Formula	Space group	System	Method	Remark	Result
Zr5CN4(1 0 0) surface	C2/m	thickness t = 18.7 Å	PBEsol	-	surface energy γ 2.85 J/m²
altaite (PbTe)	-	(0 0 1) surface plane, thickness t = 13.1 Å	LDA	doubtful: it includes the strain energy of another functional's geometry	surface energy γ 0.26 J/m²
Mg2GeSiO6	R3	neutral antisite Si on the Mg sublattice (site 2 of 2), 40-atom supercell, elemental reference states	revPBE+D3(BJ)	doubtful: it includes the strain energy of another functional's geometry	formation energy 6.10 eV
NbVO5 (niobium vanadium oxide)	Cc	neutral missing vanadium atom, 28-atom supercell, elemental reference states	PBE	-	formation energy 10.47 eV